First-principles data

r²SCAN+rVV10 run on Ga5AlSb6 in P3m1 finished: me* = 0.07 mₑ
PBEsol run on rock-salt lead monotelluride finished: me* = 0.12 mₑ; vs measured: electron mass 0.21 m_e (halite, density-of-states)
GFN1-xTB (tight binding) run on anatase (titanium(IV) oxide) (remark: doubtful) finished: me* = 1.04 mₑ; vs measured: electron mass 1 m_e (anatase, single crystal)
PBEsol run on BiO₆Pb₂Ta in Amm2, -0.5% (001) biaxial strain finished: me* = 0.52 mₑ
PBE run on ordered In₄Ge₀.₅Si₀.₅O₈ in P1̄, at 2 gigapascals finished: me* = 0.21 mₑ
PBE run on AlGaN₆Sc₄ in C2/m finished: me* = 0.36 mₑ
LDA run on magnesium metasilicate in Pbcn, -2.4% (001) biaxial strain finished: me* = 0.44 mₑ
r²SCAN run on lead metastannate in P4mm finished: me* = 0.28 mₑ
r²SCAN run on N₂NaTa in R3̄m finished: me* = 0.38 mₑ
vdW-DF-cx run on Cd2TeSe in Cm, +3% uniaxial strain along [010] finished: me* = 0.06 mₑ
GLLB-SC run on CdHg₅Te₆ in C2, +2% (001) biaxial strain finished: me* = 0.33 mₑ
mBJ run on GaInO₃ II, +2% equibiaxial strain in (0001), other strain components zero finished: me* = 0.30 mₑ
PBE run on Na2PtO2 in Immm, +1.2% biaxial strain in the (001) plane finished: me* = 0.89 mₑ
r²SCAN run on Cu4In3AlO8 in P2/m, at 4 GPa finished: me* = 0.52 mₑ
r²SCAN run on NaO₆ScSe₂ in Pnma (remark: doubtful) finished: me* = 3.66 mₑ
PBE run on LaS₃Sc in Pnma, -0.75% (010) biaxial strain finished: me* = 0.56 mₑ
PBEsol run on GaLiMo₂O₈ in P1̄, -3.6% equibiaxial strain in (010), other strain components zero finished: me* = 3.87 mₑ
PBEsol run on B3 aluminium arsenide, +1.6% (110) biaxial strain (remark: doubtful) finished: me* = 0.32 mₑ; vs measured: unstrained AlAs (zinc blende, F-43m): electron mass 0.71 m_e (density-of-states)
optB88-vdW run on SnSSe, sheet, +2.4% uniaxial strain along a shortest lattice vector, other dimensions held finished: me* = 0.37 mₑ
PBE+D3(BJ) run on ordered W₀.₇₅Mo₀.₂₅Se₂ in P6̄m2 finished: me* = 0.50 mₑ
PBEsol run on θ-aluminum(III) oxide in C2/m, +1.6% equibiaxial strain in (001), other strain components zero finished: me* = 0.36 mₑ
PBEsol run on ordered Ga₀.₈₇₅Al₀.₁₂₅P₀.₃₇₅As₀.₆₂₅ in Pm, -1% (001) biaxial strain finished: me* = 0.09 mₑ
PBEsol+D3(BJ) run on ordered Ga₀.₂₅Al₀.₇₅P₀.₇₅As₀.₂₅ in Cm, +2% (001) biaxial strain finished: me* = 0.39 mₑ
LDA run on BrFNa in I4/mmm finished: me* = 0.59 mₑ
PBEsol run on tetragonal tungstia in P4/ncc, +2.4% (001) biaxial strain (remark: doubtful) finished: me* = 0.24 mₑ; vs measured: unstrained WO3 (P21/c): electron mass 0.9 m_e (298 K, approximate value)
PBEsol run on ordered Cd₀.₂₅Hg₀.₂₅Zn₀.₅S in P3m1, +3% (0001) biaxial strain finished: me* = 0.10 mₑ
LDA run on Hg2ZnTe3 in C2, +2% biaxial strain in the (001) plane, other dimensions held (remark: doubtful) finished: me* = 0.23 mₑ
r²SCAN run on GaN₃Y₂ in P3m1 finished: me* = 0.22 mₑ
TASK run on As₂Ga₂Sr in P2₁/c, -3% (001) biaxial strain finished: me* = 0.34 mₑ
PBEsol run on Hf₃O₈Sn in Amm2 finished: me* = 0.52 mₑ
r²SCAN+rVV10 run on Ge₃Si₁₁ in Imm2, at 3 gigapascals finished: me* = 0.28 mₑ
GLLB-SC run on ordered AlTe₀.₅Se₀.₂₅S₀.₂₅ in P3m1, -1% uniaxial strain parallel to [11̄00] finished: me* = 0.45 mₑ